According to r2SCAN+rVV10, RhBS2 (I-42d) has a V/N of 14 Å³ per atom.

According to r²SCAN, CsK$_{2}$LiSe$_{4}$ (cesium potassium lithium selenide) (Ccce, orthorhombic) has a magnetic moment of 0.0 μ_B/atom.

According to DD-r2SCANH with spin-orbit coupling, Cs$_{2}$KAs (cesium potassium arsenide) (P6$_{3}$/mmc, hexagonal) has a computed bandgap energy of 1.0 eV.

According to r²SCAN, the Lu-Ni-Ga compound Lu$_{6}$Ni$_{2}$Ga (Immm, orthorhombic) has a magnetic moment of 0.0 μ_B/atom.